Computed values

rhombohedral Zr2Nb3Fe (R-3m, #166) | PBEsol+DMFT | largest lasting moment of a d shell in the paramagnet: 0.141 μB | largest instantaneous moment of a d shell: 1.829 μB | mass enhancement of the quasiparticles: 1.130
hexagonal TiS (P-6m2, #187), Br substitutional on S, 1 in 18 | r²SCAN | density of states within about 0.4 eV of the Fermi level: 0.314 states/eV per atom
orthorhombic CoNi3Cu4 (Cmm2, #35), neutral antisite Cu on the Co sublattice, 32-atom cell, from the pure elements | MACE-MPA-0 (machine-learned potential) | defect formation energy: -0.39 eV
rhombohedral Ca2Rh3P (R-3m, #166), Ni substitutional on Rh, 1 in 12 | LDA | density of states within about 0.4 eV of the Fermi level: 0.512 states/eV per atom
monoclinic Ba4AgGe (C2/c, #15) | PET-OMAD-S (machine-learned potential) | energy of formation: -0.25 eV/atom
half-Heusler TiPtGe (F-43m, #216), Mg substitutional on Ti, 1 in 8 | LDA (remark: doubtful: it includes the strain energy of another functional's geometry) | substitution energy: 1.60 eV
Ta2W2SSe7 (P3m1), neutral Ta vacancy (site 1 of 2), 48-atom cell | r²SCAN+D3(BJ) | density of states within about 0.4 eV of the Fermi level: 0.301 states/eV per atom
monoclinic ordered VPtS1.5Se2.5 (Cm, #8), Te substitutional on S (site 2 of 3), 1 in 6 | r²SCAN0 | calculated widest gap near the Fermi level: 1.160 eV | calculated gap between filled and empty levels: 1.160 eV | net spin moment of the cell: 4 μB | largest spin moment on one atom: 1.658 μB
C15 ScAl2 (Fd-3m), Hf substituting for Sc, 1 in 8 | AM05 | density of states within about 0.4 eV of the Fermi level: 0.528 states/eV per atom
MgCdZnO3 (P-4m2), neutral O vacancy (next to 2 Cd and 2 Zn), 48-atom cell | DD-PBE0 | calculated widest gap near the Fermi level: 2.312 eV | calculated gap between filled and empty levels: 2.312 eV
wurtzite-derived Mg2PN3, Pd substitutional on Mg, 1 in 12 | GGA-PBEsol | substitution energy: 4.09 eV
Y5Bi4Se (I4/m), (100) surface, 19.4 Å film | r²SCAN+D3(BJ)-ATM+SOC (remark: doubtful: it includes the strain energy of another functional's geometry) | surface energy: 0.89 J/m2
tetragonal ordered Zr0.5Ti0.5GeTe (P4mm, #99), neutral antisite Zr on the Ti sublattice, 24-atom cell | HSE | calculated gap between filled and empty levels: 0.000 eV
tetragonal RbAgHgSe2 (I-4m2, #119) | r²SCAN | shear modulus (Hill average): 7.51 GPa | Young's modulus (Hill average): 20.63 GPa | Poisson's ratio (Hill average): 0.373 | longitudinal speed of sound in a polycrystal: 2.376 km/s | transverse speed of sound in a polycrystal: 1.068 km/s | elastic Debye temperature: 118.3 K
orthorhombic ordered Cu2MgSi0.5Ge0.5Se2S2 (Amm2, #38) | HSE | energy of formation: -0.72 eV/atom
tetragonal LiVO2 (I41/amd, #141), neutral Li monovacancy, 32-atom cell, from the pure elements | HSE (remark: doubtful: it includes the strain energy of another functional's geometry) | defect formation energy: 3.46 eV
monoclinic Rb2Te5 (C2/m, #12), neutral Rb monovacancy, 28-atom cell, Rb-rich | r²SCAN | defect formation energy: 2.90 eV
tetragonal Ba4PBiO (I4mm, #107), neutral P monovacancy, 35-atom cell | r²SCAN | mean outward shift of the defect site's first shell of neighbours: 0.094 Å | largest shift of a host atom: 0.270 Å
(100)-oriented tetragonal FeCo5Zn2 surface (I4/mmm, #139), 7.9 Å film | r²SCAN | density of states within about 0.2 eV of the Fermi level: 0.743 states/eV per atom | spin polarisation near the Fermi level: -53.24 % | largest spin moment on one atom: 3.043 μB
Ba3SnCl2, (010) film, about 10 Å thick (on the ordered crystal's own axes), with Pb for the outermost Ba | HSE | calculated band gap: 0.00 eV
rhombohedral ordered Ba0.5Sr0.5Cl2 (R-3m, #166), O substitutional on Cl (10-fold site), 1 in 16 | LC-ωPBE | calculated gap between filled and empty levels: 9.702 eV | net spin moment of the cell: 1 μB | largest spin moment on one atom: 0.735 μB
AgCu3 (C2/m) | r²SCAN | density of states within about 0.4 eV of the Fermi level: 0.279 states/eV per atom
(11-20)-oriented rhombohedral SnGe8C surface (R3m, #160), 7.9 Å film | SOGGA | calculated band gap: 0.00 eV
cubic Rb2LiLuCl6 (Fm-3m, #225), neutral Cl monovacancy, 40-atom cell | GGA-PBEsol | net spin moment of the cell: 1 μB | largest spin moment on one atom: 0.114 μB
(100)-oriented tetragonal AuAg2In surface (I-4m2, #119), 8.3 Å film | HSE (remark: doubtful) | work function: 4.21 eV
orthorhombic Ga5AlN6 (Pmm2, #25), neutral interstitial O atom, 48-atom cell, from the pure elements | OFR2 (remark: doubtful: it includes the strain energy of another functional's geometry) | defect formation energy: 1.71 eV
Sr4RhAg2, (110) film, about 13 Å thick (on the ordered crystal's own axes) | r²SCAN | work function: 2.56 eV
monoclinic Zr2TiSe3Te3 (Cm, #8) | rVV10 (remark: without LO-TO splitting) | top optical phonon: 244 cm-1
cubic Rh3Bi2S2 (I213, #199), Br substitutional on S, 1 in 8 | GGA-PBEsol | density of states within about 0.4 eV of the Fermi level: 0.509 states/eV per atom
tetragonal Pd12In3Sb (P4/mmm, #123) | r²SCAN | density of states within about 0.4 eV of the Fermi level: 0.593 states/eV per atom
orthorhombic Y4PtAu3 (Pmm2, #25), Cu substitutional on Au (site 1 of 3), 1 in 12 | r²SCAN | substitution energy: 1.35 eV
(010)-oriented monoclinic ordered In0.8Ga0.2P0.2As0.8 surface (Cm, #8), 4.2 Å film | GGA-PBEsol | electron affinity: 3.63 eV